Calculated properties

DFT-r2SCAN predicts that the (100) surface of Sc8InS4 (I4/m) (remark: on (100), next to Sc) has a r2SCAN dissociative adsorption energy of H2 (adjacent fragments) of -1.76 eV.
RPBE gives orthorhombic GaLaNi(101) (Pnma, orthorhombic) a RPBE molecular adsorption energy of N2 of -0.43 eV.
DFT-r2SCAN gives orthorhombic Bi2Cu3LaO3S3 (Pmmn, orthorhombic) a mass density of 7.53 g cm⁻³, a decomposition energy ΔE_d (compound minus competing phases) of -9 meV per atom and an atomization energy per atom of 4.40 eV atom⁻¹.
DFT-r2SCAN predicts that Zr8C7O2 (P-3m1) has a V/N of 13 Å^3/atom.
DFT-HSE06 gives orthorhombic potassium metagallate (KGaO2) (Pbca, orthorhombic) a calculated direct band gap of 4.98 eV and a calculated E_gap with SO coupling of 4.98 eV.
the study of a defect (r²SCAN, along one configuration coordinate) predicts that a scandium-for-silicon substitution (ScSi) in trigonal AlC3NSi3 (P3m1, trigonal) has a defect luminescence FWHM at 300 K of 0.41 eV and a defect Huang-Rhys factor S of 4.6.
DFT-r2SCAN gives cubic FeH6Si7 (P-43m, cubic) an incompressibility of 102 GPa.
DFT-r2SCAN gives orthorhombic Cu5Sn4 (Imm2, orthorhombic) a mass density of 8.31 g cm⁻³, a decomposition energy ΔE_d (compound minus competing phases) of 38 meV per atom, an atomization energy per atom of 3.58 eV atom⁻¹ and an electronic DOS g(E_F) of 0.34 per eV per atom.
DD-r²SCANH with r²SCAN's spin-orbit coupling predicts that NaSr3SiS3 (Pban) has a calculated energy gap of 2.1 eV.
DFT-r2SCAN predicts that wurtzite GaN (P63mc) has an ε_∞ (r2SCAN) of 5.43. When it is measured, the electronic permittivity is 5.2 (wurtzite, averaged over three Cartesian directions).
DFT-r2SCAN gives tetragonal N4SnSr2Ti (I-4, tetragonal) an incompressibility of 96 GPa.
r²SCAN+rVV10 gives trigonal Hf2NTl2 (P-3m1, trigonal) a total magnetic moment per atom of 0.0 Bohr magnetons per atom.
DFT-r2SCAN predicts that tetragonal BLiO4Zn2 (I-4, tetragonal) has a total magnetic moment per atom of 0.0 Bohr magnetons per atom.
rev-vdW-DF2 gives orthorhombic ScSe3 (Cmcm, orthorhombic) a mass density of 5.53 g cm⁻³, a decomposition energy ΔE_d (compound minus competing phases) of 37 meV per atom and an electronic DOS g(E_F) of 0.19 per eV per atom.
DFT-r2SCAN predicts that CaCu5-type Co5Y(11-21) has a work function Φ of 4.0 eV.
derived from HSE06, and from the study of doping limits (r²SCAN+rVV10, against HSE06's band edges) predicts that Ga4GeSb2Te (I-42m) has a separation of the n-type and p-type Fermi-level pinning energies of 0.39 eV.
DFT-HSE06 predicts that ZnBe3Te4 (Pmn21) has a calculated energy gap of 2.6 eV.
DFT-r2SCAN predicts that monoclinic ClO5YZr2 (P21/c, monoclinic) has a mass density of 5.13 g cm⁻³, a decomposition energy ΔE_d (compound minus competing phases) of 29 meV per atom and an atomization energy per atom of 7.06 eV atom⁻¹.
DFT-r2SCAN gives trigonal B6LiN4 (P-3m1, trigonal) a formation energy of -0.9 eV atom⁻¹.
HSE06+D3 predicts that monoclinic Cd3InLiS5 (Pm, monoclinic) has a calculated direct band gap of 2.11 eV, a calculated E_gap with SO coupling of 2.10 eV, a mass density of 4.44 g cm⁻³ and a decomposition energy ΔE_d (compound minus competing phases) of 81 meV per atom.
r²SCAN+rVV10 predicts that triclinic AlF7S (P-1, triclinic) has a formation energy of -2.7 eV atom⁻¹.
r²SCAN+rVV10 gives cubic lithium orthovanadate (Li3VO4) (P-43m, cubic) an incompressibility of 75 GPa.
DFT-r2SCAN predicts that rhombohedral Ba2GePd3 (R-3m, rhombohedral) has a total magnetic moment per atom of 0.0 Bohr magnetons per atom.
DFT-r2SCAN gives tetragonal Cr2O6Sn (P42/mnm, tetragonal) a mass density of 5.71 g cm⁻³, a decomposition energy ΔE_d (compound minus competing phases) of 74 meV per atom, an atomization energy per atom of 5.04 eV atom⁻¹ and an electronic DOS g(E_F) of 0.10 per eV per atom.